Simulation summary

We ran r2SCAN+rVV10 on C5H9NS2 [P-1] and found that its mean electron effective mass is 1.90 electron masses.
We ran r2SCAN+rVV10 on CdCN3H6Br3 [C2/c] and found that its mean electron effective mass is 0.48 electron masses.